Simulation summary

## S2 Zr1 in Pa-3
r2SCAN results
total energy with respect to the P42/nmc structure: 35.38 meV/atom

## As1 Mn1 in Fm-3m
PBEsol results
net magnetic moment μ: 1.74 Bohr magnetons per atom
lab value: As1 Mn1 (NiAs type, P63/mmc): saturation moment per atom = 1.7 μB (0 K)

## rhombohedral K2Sn2O3 in R-3m
SevenNet-0 (machine-learned potential) results
remark: without LO-TO splitting
highest phonon wavenumber at q = 0 (without LO–TO splitting): 624 cm^-1

## Hf3ZrO8 in I-42m, on the lattice of Hf3TiO8
r2SCAN+SOC results
remark: doubtful
direction-averaged hole mass m_h (harmonic mean): 1.280 m_0